DFT results

fluorinated monoclinic ZrO2(001), with 7.5 bridging F per nm²; HSE06 ΔSCF on r2SCAN+rVV10 geometries (remark: its lab check passed, but had no case like this); core-level O 1s binding energy (interior line, about 5 Å deep, from the vacuum level, calibrated to one measured line): 536.17 eV
+2 charged peroxide defect (self-trapped holes) in amorphous indium gallium zinc oxide (In:Ga:Zn = 2:1:3); HSE06 (relaxed in HSE06) (remark: a learned potential made the glass; not checked against measurements, and a related check on crystals missed); standard deviation over sites at the top of the valence band of the effective correlation energy U: 0.24 eV
clean (0001) facet of Ru, reaction [C7H5O]* + Ru(EtCp)2 → EtCp* + [C7H5O]Ru(EtCp)* (Ru(EtCp)2 = bis(ethylcyclopentadienyl)ruthenium) at a full inhibitor layer of benzaldehyde (bound by benzaldehyde → C7H5O* + ½ H2; 2.5 per nm²), less one molecule per cell,, 1.57 nm² cell; rev-vdW-DF2//r2SCAN+rVV10 (remark: not checked against measurements); transition-state energy (relative to the separated reactants): 1.92 eV; activation barrier (from the adsorbed state): 2.96 eV; reaction energy (from the separated reactants to the adsorbed products): 0.95 eV
a bilayer of α-In2Se3 (fourfold side down) on α-In2Se3 (fourfold side up) in AcBbA BcCaB stacking, at -1% biaxial strain, sites lettered from the bottom, anions in capitals; LDA (remark: not checked against measurements; a layer's own planes slip at some shifts, so it may keep its form only by symmetry); valence band maximum relative to the vacuum above: -6.410 eV; conduction band minimum relative to the vacuum above: -5.928 eV
process IrF4(g) + e⁻ → IrF3(g) + F⁺(g) + 2e⁻; B2GP-PLYP-D3(BJ)//ωB97X-D3(BJ) (remark: not checked against measurements); thermochemical threshold energy at 0 K: 21.17 eV
adlayer of acac on Si-terminated PtSi(011) (axes b < a < c), 1.58 nm² cell, acac: acetylacetonate; rev-vdW-DF2; work function (3.8 per nm²): 4.67 eV; mean Bader charge per adsorbate (3.8 per nm²): -0.91 e; work function (4.4 per nm²): 4.50 eV; mean Bader charge per adsorbate (4.4 per nm²): -0.85 e
gas-phase reaction Mn(dmp)2 → Mn(dmp) + dmp, dmp: 3-dimethylaminopropyl; a collision-limit estimate on ωB97M-V//PBE0-D3(BJ) (remark: not checked against measurements); log10 of an upper bound on the high-pressure rate constant in s⁻¹ (200 °C): -14.1; log10 of an upper bound on the high-pressure rate constant in s⁻¹ (300 °C): -7.8; log10 of an upper bound on the high-pressure rate constant in s⁻¹ (400 °C): -3.5
oxygen vacancy (V_O) close to the interface between amorphous HfO2 and amorphous InGaZn4O7, 6.6 Å into the amorphous InGaZn4O7 from interface 2, total charge +1, reaction: H in the O vacancy → the vacancy + H on a nearby anion; r2SCAN (remark: one path at one site in one model; an end point may not be fully relaxed; the path dips below its start; not checked against measurements); forward barrier: 1.27 eV
surface reaction Ti(CH3CH(CH2)CH3)(CH3)Cl2(ads) → Ti(CH3)Cl2(ads) + CH3CH(CH2)CH3(ads) on Al-terminated γ-TiAl(110); RPBE//rev-vdW-DF2 (remark: the saddle has no imaginary mode on a rigid slab; may include the slab's own magnetism); activation barrier from the adsorbed reactant: 0.53 eV
an extra Na atom in amorphous Ti42Si8N50, relaxed from the largest voids, mean over sites; r2SCAN (remark: this method missed its lab check; a learned potential made the glass; other atoms move most in some hops; single hops understate the barrier to diffusion); barrier of the easiest single hop: 1.81 eV; solution energy at the easiest hop's saddle (against bulk Na): 1.53 eV
reduced-density amorphous InGaZnO4 (ρ = 5.24 g cm⁻³), In atom (neighbours O at 2.09, 2.10, 2.15, 2.29, 2.29 and 2.43 Å; nearest metal Zn at 2.98 Å; 4.87 Å from the defect) at an O vacancy holding one H (charge 0; as H on metal; the missing O was bonded to 2 Ga and 1 Zn; nearest metals Ga at 1.8 Å, Ga at 2.0 Å, Zn at 2.3 Å, In at 3.4 Å and In at 3.9 Å); r2SCAN (remark: a learned potential made the glass; it may ionize in a larger cell; this form is never the stable one in HSE06); net s spin on the atom (in its PAW sphere): 0.004 electrons; net p spin on the atom (in its PAW sphere): 0.002 electrons; net d spin on the atom (in its PAW sphere): 0.001 electrons
interstitial O in amorphous In-Ga-O with an In/Ga atomic ratio of 1/1, at a site where it rests at charge 0 as a peroxide ion, with O bonded to Ga at 1.91 Å, In at 2.34 Å, and O bonded to In at 2.13 Å, In at 2.28 Å; HSE06 (remark: a learned potential made the glass; not checked against measurements, and a related check on crystals missed; the RPA puts such levels lower in energy; one site in one model; includes a lasting rearrangement of the glass); transition level below conduction band (0/-2): 1.20 eV
substitutional Ti on the S site in freestanding 2H-WS2 monolayer; r2SCAN+rVV10+SOC (remark: such values missed their lab check); transition level above valence band (+1/0): 0.05 eV; transition level below conduction band (+1/0): 1.66 eV; transition level relative to the vacuum level (+1/0): -5.67 eV; transition level above valence band (0/-1): 1.85 eV; transition level below conduction band (0/-1): -0.14 eV; transition level relative to the vacuum level (0/-1): -3.87 eV
gaseous NbF5(C2H4), name: (ethylene)pentafluoroniobium; binary-encounter-Bethe (BEB) theory on Hartree-Fock orbitals with an ωB97M-V threshold (remark: not checked against measurements; Hartree-Fock's electronic state may differ from DFT's); peak total electron-impact ionization cross section: 12.0 Å²; electron energy at the peak of the ionization cross section: 110 eV
one Ar atom on free-standing monolayer 1H-WS2 with one S vacancy in the upper face; r2SCAN+rVV10 (remark: r2SCAN+rVV10 missed its lab check on the few such cases measured); adsorption energy (in its physisorption well on the upper side, negative if bound): -0.154 eV
amorphous multicomponent oxide with In, Ga and Zn cations in a mole ratio of 3:2:1, O atom (bonded to 1 In and 2 Ga; 3.05 Å from the defect) at an O vacancy holding one H (charge -1; as H on metal; the missing O was bonded to 3 In and 1 Ga; nearest metals Ga at 2.0 Å, In at 2.3 Å, In at 2.3 Å, In at 2.8 Å and Zn at 3.5 Å); LAK on r2SCAN geometries (remark: such values missed their lab check; a learned potential made the glass; it may ionize in a larger cell; metals trap two of the electrons, and in HSE06 such forms are almost never as stable as charge +1; includes a lasting rearrangement of the glass); quadrupole coupling C_Q of ¹⁷O: 5.39 MHz
O-site vacancy at the (010)-plane 180° domain wall in Pca2₁ orthorhombic Hf0.5Zr0.5O2, with the tetragonal pattern kept and the polar layers in register, cations ordered in planes that alternate along c, charge +2, defect at (0.25, 0.75, 0.25) of the non-polar parent's cell, 3-fold O site, one defect per 53 Å² of wall, wall moving with oxygen staying in its cation tetrahedron; LDA on r2SCAN+rVV10 geometries (remark: not checked against measurements; the wall slides freely from some places; uncorrected for its images' field, which can attract the wall); highest overall climb for the wall to pass the defect (easier direction): 0.698 eV; highest overall climb for the wall to pass the defect (harder direction): 0.701 eV
uncovered β-Ga2O3(010), reaction HfCl4 → HfCl3* + Cl* (dissociative adsorption), 1.37 nm² cell; r2SCAN+rVV10; Bader charge of the reacting Ga atom at the transition state: 1.88 e; Bader charge of the reacting O atom at the transition state: -1.32 e; Bader charge of the reacting Hf atom at the transition state: 2.53 e; Bader charge of the reacting Cl atom at the transition state: -0.60 e
α-cristobalite SiO2(101) surface with 4.9 single silanol groups per nm², O atom (in C6H19AlHfN3O2; bonded to H and Al; accepting an H bond from O) of the adsorbed product of the step Al-O-H* + Hf(NMe2)4 → Al-O-Hf(NMe2)3* + HNMe2 (earlier: AlMe3 monomer binds at O-H and loses Me as CH4, then H2O replaces the grafted group's Me with OH, releasing CH4 (twice)), coverage 0.61 per nm²; r2SCAN+rVV10 (remark: the product may have lower forms); bond length O-H: 0.96 Å; bond length O-Al: 1.73 Å; hydrogen-bond length from H to its acceptor (accepted from O): 1.68 Å; height above the adsorbate-free surface's top heavy atom: 1.2 Å
amorphous SiC:H with a hydrogen content of 42 at.% (simulation cell Si40C44H60), one N2 molecule, at one cell's bottleneck, in a ring of 9 Si and 9 C atoms, centred 1.45 Å from the nearest atom of the undisturbed glass, closest contact N to H 1.95 Å; r2SCAN+rVV10 (remark: the glass is a bond-switching model); length of the hop over the barrier: 8.4 Å; largest net move of an atom of the glass in the hop over the barrier: 0.2 Å; barrier of that single hop from its shallower side (at coarser settings): 1.89 eV; barrier of that single hop from its deeper side (at coarser settings): 2.03 eV
clean C54-TiSi2(001) slab, F atom (bonded to Ti of the surface; one of 3 alike) of reacted ClF3 (split into Cl (on Ti) and 3 × F (on Ti)), coverage 0.64 per nm²; PBEsol ΔSCF on r2SCAN+rVV10 geometries (remark: not checked against measurements; the thin slab distorts; the surface is metastable, as it has a lower form; other products may be lower); core-level F 1s binding-energy shift (relative to F bonded to Cl in gaseous ClF3, the mean over its unlike such atoms, after adding the adsorbate-free surface's work function): -5.57 eV
wz-AlN:Mg,Ta with 16.7% Mg and 8.33% Ta as percentages of all cation sites, (0001) film at -1% biaxial strain, one quasi-random Al36Mg8Ta4N48 cell; PBEsol (remark: not checked against measurements); static permittivity perpendicular to c (at fixed strain): 8.93; static permittivity along c (at fixed strain): 10.79
aqueous reaction of H3PO4 with Si(NH2)2F–NHSiH3 (a molecular model of silicon nitride) to cleave the Si–N linkage, 6 further explicit waters, etchant at 1 mol/L, associative path; LC-ωPBE-D3(BJ)/SMD//B3LYP-D4 (remark: this method missed its lab check; probably overstates the barrier, as another protonated group would leave first; ωB97M-V's Si-N barriers are far below those from measured etch rates); Gibbs energy barrier at 25 °C (largest rise from the reactants or any minimum reached first): 39.4 kJ/mol; log10 of the Eyring rate per bond in s⁻¹ (25 °C, 1 mol/L of etchant): 5.9
Pd5HgP (P4/mmm), r2SCAN structure; r2SCAN + Boltzmann transport with a constant mean free path (remark: this method missed its lab check; the mean Hall coefficient's sign depends on the scattering that is assumed); ordinary weak-field Hall coefficient at 295 K (negative if electron-like) (field along a): 1.59 ×10⁻¹⁰ m³/C; ordinary weak-field Hall coefficient at 295 K (negative if electron-like) (field along c): 1.10 ×10⁻¹⁰ m³/C; ordinary weak-field Hall coefficient at 295 K (negative if electron-like) (averaged over directions): 1.43 ×10⁻¹⁰ m³/C
gaseous W(CO)(NO), name: carbonyl(nitrosyl)tungsten; PBE0-D3(BJ)//ωB97X-D3(BJ) (remark: the quartet is spin-contaminated, so the true gap may differ much); electronic energy of the quartet relative to the doublet: 0.27 eV
MgO (Fm-3m), Mn on Mg's site, in its lowest form at each charge; HSE06 (remark: the supercell may bias an open shell's anisotropy; not checked against measurements); lowest principal value of the elastic dipole (positive if it expands the crystal) (charge +1, Fermi level at the valence band top): -1.2 eV; middle principal value of the elastic dipole (positive if it expands the crystal) (charge +1, Fermi level at the valence band top): -1.2 eV; highest principal value of the elastic dipole (positive if it expands the crystal) (charge +1, Fermi level at the valence band top): 4.4 eV
bare TiN(100) versus amorphous HfO2 with 6.7 OH per nm², initial uptake of MoO2Cl2 after the inhibitor butylphosphonic acid (100 Pa; a full layer wherever it stays), precursor at 10 Pa; transition-state theory on rev-vdW-DF2//r2SCAN+rVV10 (no better than guessing on published processes) (remark: this method missed its lab check on sticking probabilities; first steps on ideal surfaces, not a film's selectivity; one patch of a glass that a learned potential made; the limits are for a further step that takes 1 s or no time; this approach missed its lab check on selectivity; uptake on HfO2 is rough; uptake on TiN(100) is rough); lower limit of log10 of the uptake rate on TiN(100) over that on HfO2 (250 °C): -35.5; lower limit of log10 of the uptake rate on TiN(100) over that on HfO2 (400 °C): -30.9; lower limit of log10 of the uptake rate on TiN(100) over that on HfO2 (550 °C): -27.9; upper limit of log10 of the uptake rate on TiN(100) over that on HfO2 (250 °C): -22.5; upper limit of log10 of the uptake rate on TiN(100) over that on HfO2 (400 °C): -17.7; upper limit of log10 of the uptake rate on TiN(100) over that on HfO2 (550 °C): -14.7
BaZrO3 (perovskite, 8 f.u. cell, 4 Ca in place of Ba), one quasi-random cell, stress-free, space group Pm, pseudocubic axes a ≤ b ≤ c; LDA (remark: not checked against measurements; the perovskite cell's tilts and polarity may come from its cation order); mean bond angle at the anions that join octahedra: 154.1 degrees; largest deviation of a cell angle from 90°: 0.1 degrees
Al(CF3)Cl⁻ + Cl dissociation channel of electron attachment to an isolated Al(CF3)Cl2 molecule; ωB97M-V//ωB97X-D3(BJ) (remark: not checked against measurements); thermochemical threshold energy at 0 K: 2.55 eV
RhH(CO)2* + H* -> Rh(CO)2* + H2* on Rh (111); RPBE//rev-vdW-DF2 (remark: the barrier may be too low, as DFT didn't follow the whole path); activation barrier from the separately adsorbed reactants: 0.65 eV
diffusion of the Cu self-interstitial along the metastable form of the coincidence interface of Al-terminated θ-CuAl2(001) with Ta-terminated WC-type TaN(0001), matched at 3:15 surface cells, rotated by 15°, TaN strained by 0.1% and -3.7%; PBEsol (remark: the same calculation in r2SCAN missed its lab check; an idealized interface; the clean interface may be only metastable); segregation energy from the same defect in bulk CuAl2 (negative if bound): -1.06 eV
a free-standing (101) film of 8 cation layers cut from polar orthorhombic (Pca21) HfO2, polar axis c, with 1 × (O replaced by 2 F) on each face per 36 Å² cell; r2SCAN+rVV10 (remark: not checked against measurements; it may have no barrier to the lower form; only metastable); mean bond length in cation layer 7 (counted from the polarization's positive face): 2.107 Å; mean bond length in cation layer 8 (counted from the polarization's positive face): 2.058 Å